Computed values

In2F in P-3m1, #164 by WC -> density of states within about 0.2 eV of the Fermi level 0.315 states/eV per atom, mean Fermi velocity 9.650 10⁵ m/s
Co9Fe in P-6m2, #187, ε_[1-100] = +1.5%, uniaxial by MEAM (force field) -> energy relative to the unstrained cell 1.759 meV/atom, uniaxial stress, positive in tension 3.365 GPa
Ni3Pt2Ge2Si3 in P3m1, #156 by DFT (PBEsol) -> energy of formation -0.14 eV per atom
Al2GaInN4 in P3m1, #156, +3% axial strain along [0001] at fixed cross-section by DFT (PBE) (remark: doubtful) -> static permittivity 11.2
Ba2NiWO6 in Fm-3m by DFT (PBE) -> net moment 0.20 μB per atom
Sn2CaBaO6 in P4/mmm, #123, -0.8% (001) biaxial strain by rigid-ion Morse (force field) -> energy relative to the unstrained cell 1.775 meV/atom, mean in-plane stress, positive in tension -2.697 GPa
Ti2HfBa3O9 in Pmm2, #25, -2.4% (100) biaxial strain by PET-OMat-S (machine-learned potential) -> volume 13.5 Å³ per atom
Ni2AsCl in P4mm by DFT (LDA) (remark: doubtful: it includes the strain energy of another functional's geometry) -> energy of formation -0.15 eV per atom
HgFe6O8 in Fm-3m, #225 by PBE+U -> energy of formation -1.22 eV per atom
TiS2 in P-3m1, #164, ε_[1-100] = +2.4%, uniaxial by AM05 (remark: doubtful) -> density of states within about 0.2 eV of the Fermi level 0.179 states/eV per atom
TiMnN2 in P6_3/mmc, #194 by SevenNet-l3i5 (machine-learned potential) (remark: not the ground state) -> bulk modulus 254 GPa
4H-SiC in P6_3mc, #186 by r2SCAN+D3(BJ) -> energy of formation -0.38 eV per atom [measured: formation enthalpy = -0.345 eV/atom (4H)]
Cr4ZnCuO8 in I-4m2, #119, +2.4% (100) biaxial strain by DFT (PBEsol) -> net moment 0.02 μB per atom
Sb2Te3, two-dimensional (2D) nanosheet by DFT (LDA) -> electron affinity 4.45 eV
MoZrCN in P3m1, #156, +3% axial strain along [0001] at fixed cross-section by DFT (r2SCAN) -> density of states within about 0.2 eV of the Fermi level 0.774 states/eV per atom, mean Fermi velocity 2.905 10⁵ m/s, uniaxial stress, positive in tension 13.58 GPa
MnMg3O4 in C2/m, #12, ε_[001] = -0.75%, uniaxial by DFT (PBEsol) -> largest spin moment on one atom 4.019 μB, energy relative to the unstrained cell 0.463 meV/atom, uniaxial stress, positive in tension -2.000 GPa
GaBP2 in R3m, -4.5% biaxial strain in the (0001) plane, other dimensions held by LAK -> energy relative to the unstrained cell 60.09 meV/atom, mean in-plane stress, positive in tension -14.26 GPa
NiAs-type BaO in P63/mmc by vdW-DF -> mean electron mass 0.56 electron masses [measured: BaO (phase not stated): electron mass = 0.86 m_e (500 to 700 K, polaron, Hall mobility)]
Al3PAs2 in Cc by HSE06@PBE -> computed band gap 2.17 eV
AuIn in P4/mmm by DFT (r2SCAN) -> energy of formation -0.15 eV per atom [measured: AuIn (phase not stated): formation enthalpy = -0.234 eV/atom (298.15 K)]
Ti3PtSi4 in Pm, -3% uniaxial strain along [001] by MACE-MPA-0 (machine-learned potential) -> volume 14.5 Å³ per atom
trigonal Te in P3_121, #152 by RPBE -> computed smallest direct gap 0.238 eV [measured: band gap = 0.34 eV (298 K)]
zinc blende GaN in F-43m, #216 by HSEsol -> computed band gap 2.75 eV [measured: band gap = 3.3 eV (zincblende, 0 K, direct)]
CoGe2 in Cmce, #64, external pressure of 2 GPa by DFT (LDA) -> volume 13.5 Å³ per atom